Calculated properties

P_Se (site 1 of 6) in NbW3S2Se6 (space group P3m1, No. 156) (1 out of 18) was studied in rev-vdW-DF2, where its electronic DOS in a window of about ±0.4 eV centered on the Fermi energy equals 0.337 states/eV per atom.
Within DFT (PBEsol), Ti_W (site 2 of 2) in WMoN2 (space group P3m1, No. 156) (1 out of 8) is found to have an electronic DOS in a window of about ±0.4 eV centered on the Fermi energy of 0.423 states/eV per atom.